Computed values

rVV10 run on Nb3VNi8 (space group Immm) (remark: doubtful: it includes the strain energy of another functional's geometry) finished: excess enthalpy over a mechanical mixture of I4/mmm NbNi2 and I4/mmm VNi2 = 10.46 meV atom⁻¹